r2SCAN meta-GGA predicts that an O atom (bonded to 2 In, 1 Ga and 1 Zn; 2.45 Å from the defect) at an O vacancy holding one H (charge -1; as H on metal; the missing O was bonded to 2 In, 1 Ga and 1 Zn; nearest metals In at 2.1 Å, Ga at 2.1 Å, Zn at 2.2 Å, In at 2.3 Å and Zn at 3.3 Å) in amorphous InGaZnO4 (remark: such values missed their lab check; a learned potential made the glass; it may ionize in a larger cell; metals trap two of the electrons, and in HSE06 such forms are almost never as stable as charge +1) has a C_Q(¹⁷O) of 2.31 MHz and an EFG asymmetry parameter η of 0.42.